{"formula": "GaAlSbAs", "sg": "Cm", "xc": "PBE", "theoretical electronic band gap [eV]": 0.24}
{"formula": "WMoSi4", "sg": "P21/m", "xc": "r2SCAN", "lattice parameter along the a axis [Å]": 4.517, "b-axis length [Å]": 4.539, "length of lattice vector c [Å]": 7.847, "conventional unit-cell parameter β [°]": 90.30}